Simulation summary

## tetragonal GeO2, pressurized to 16 GPa
LDA results
ΔV/V0: -5.450 %